Computed values

rev-vdW-DF2 predicts that Ni(CH3N(CH3)CH2C(CH3)O)(dmap) adsorbed on Al/Ni-terminated NiAl(110) precovered with 4.9 Al(CH3) per nm² (1.64 nm² cell, dmap: 1-dimethylamino-2-propoxide) (remark: close to its periodic image, so may depend on the cell's size) has a minimum bond length from adsorbed-species nickel to surface aluminum of 2.55 Å, a shortest nickel-nickel bond from adsorbate to surface of 2.55 Å, a minimum bond length from adsorbed-species oxygen to surface aluminum of 1.86 Å, a minimum bond length from adsorbed-species carbon to surface nickel of 2.05 Å, a minimum bond length from adsorbed-species nitrogen to surface aluminum of 2.20 Å and a r_max(C–C), adsorbate-internal bonds of 1.52 Å.